r2SCAN-D4//ωB97X-D3(BJ) gives the gas-phase dissociative electron attachment e⁻ + HfCl3(OSiMe3) → HfCl2(OSiMe3)⁻ + Cl (remark: not checked against measurements) a thermochemical onset at 0 K of 4.46 eV.

ωB97M-V/SMD//B3LYP-D4 gives the TS1 structure for attack of H3PO4 on Si(OH)2F-OSi(OH)3 (a molecular model of SiO2) leading to Si–O cleavage in water (3 further explicit waters, etchant at 1 mol/L, associative path; at this point: Si-O forms) a Wiberg bond index of the Si–O bond to the leaving group of 0.74, an IAO-derived charge of the silicon center of 1.97 e, a charge of the departing O atom in the intrinsic atomic orbital basis of -1.02 e and a Wiberg index of the developing Si···O bond of 0.20.

transition-state theory on HSE06-D3(BJ)//r2SCAN+rVV10 predicts that the reaction InMe3 → InC2H6* + CH3* (InMe3 = trimethylindium) on amorphous Al2O3 with 7.2 OH per nm² (1.11 nm² cell, gas at 10 Pa) (remark: r2SCAN+rVV10 missed its lab check on sticking probabilities; includes a surface proton's move; one patch of a glass that a learned potential made; the slab has a lower form) has a log10 of the forward rate constant from the adsorbed state (s⁻¹) at 250 °C of 8.0.

rev-vdW-DF2 predicts that the band of the antisymmetric deformation of CH3 bonded to O (mixed with the antisymmetric deformation of CH3 bonded to C; 2 modes per cell) at the reacting site after the step O-H* + Hf(MeCp)2Me(OMe) → O-Hf(MeCp)2(OMe)* + CH4 on (101) surface of α-cristobalite SiO2 with 4.9 Q³ silanols/nm² (1.6 nm² surface cell) (remark: such values missed their lab check in r2SCAN+rVV10; the product may have lower forms) has an intensity-weighted centroid of the harmonic frequencies of 1444 cm-1.

rev-vdW-DF2 on r2SCAN+rVV10 geometries gives one C atom on free-standing monolayer h-BN with a divacancy (remark: r2SCAN+rVV10 missed the one such barrier measured; only between two bound sites, not for getting free; the top is a crossing of two spin states, not a saddle; partly strain, at r2SCAN+rVV10's lattice constant) a ΔE‡ for passage through the sheet (from the landing site) of 0.84 eV.

B3LYP-D4/C-PCM predicts that the third intermediate in the aqueous cleavage of the Si-Si bond of SiH2-SiH2 in the ring SiH2(SiH2)4 (a cluster model of amorphous silicon) by F⁻ (3 further explicit waters, etchant at 1 mol/L, associative path; at this point: with the bond broken and a new group on the center) has a d(Si–Si) for the bond to the leaving group of 4.783 angstrom.

LDA gives oxygen-deficient antipolar Pbca Hf0.5Zr0.5O2 with cation fractions of 6.25% Gd and 6.25% Sc compensated by vacancies at 3.12% of the oxygen positions (zero pressure, one Hf14Zr14Gd2Sc2O62 SQS) (remark: not checked against measurements; the polar phase is strongly distorted) a relative energy (polar Pca2_1 phase = 0) of 2.2 meV per formula unit.

r2SCAN+rVV10 on rescaled r2SCAN geometries predicts that interstitial P in W (Im-3m) (most stable site, P next to 6 W, P taken from PH3 with release of H2) (remark: not checked against measurements) has an E_sol (no ZPE) of 5.75 eV and an impurity solution energy after r2SCAN zero-point correction of 5.61 eV.